Computed values

## Ga3In3P4Sb2 (P3m1, No. 156), shear strain of +4.5% between the [11-20] and [1-100] directions
r2SCAN results
E_strain: 6.040 meV per atom
shear component of the stress tensor: 1.504 GPa

## Ni2Gd2Si5Ge (Amm2, No. 38)
PET-OMat-S (machine-learned potential) results
V/N: 16.5 Å³ per atom

## Zn2BeCdS4 (P3m1, No. 156), shear strain of +4.5% between the [1-100] and [0001] directions
r2SCAN results
static dielectric constant ε0: 8.7

## Cu4ScLi (F-43m, No. 216)
LDA results
density of states N(E) averaged over approximately EF ± 0.2 eV: 0.667 states/eV per atom

## barium molybdate (BaMoO4) (I41/amd, No. 141)
PET-OMAD-S (machine-learned potential) results
GH: 12.92 GPa
Young's modulus (Voigt–Reuss–Hill average): 35.89 GPa
total energy with respect to the I41/a structure: 22.66 meV per atom
Poisson's ratio (Voigt–Reuss–Hill average): 0.389
polycrystalline longitudinal sound velocity: 4.044 km/s
vt (polycrystal): 1.722 km/s

## Zr2CO (P4mm, No. 99)
vdW-DF-cx results
density of states N(E) averaged over approximately EF ± 0.4 eV: 0.319 states/eV per atom

## Ta6AlGe (Pm-3)
HSE06 results
density of states N(E) averaged over approximately EF ± 0.2 eV: 1.069 states/eV per atom

## MnFe2Pt (I4/mmm)
r2SCAN results
remark: not the ground state
net magnetization: 2.45 μ_B/atom

## AlGaInP3 (Cmc21, No. 36)
PET-MAD-S 1.6 (machine-learned potential) results
bulk modulus B0: 75 GPa

## InAl3PAsSb2 (Amm2, No. 38)
PBEsol results
wavenumber of the lowest-lying optical phonon at the Brillouin zone centre (negative if imaginary): 49.34 cm^-1

## AlSc5Sb6 (R3, No. 146)
LDA results
remark: doubtful: it includes the strain energy of another functional's geometry
ΔHf: -0.58 eV per atom

## TaNi5 (Cmmm), -2.25% biaxial strain in the (001) plane
HISS results
density of states N(E) averaged over approximately EF ± 0.2 eV: 0.393 states/eV per atom
E_strain: 12.66 meV per atom
avg. in-plane stress (+ = tension): -8.136 GPa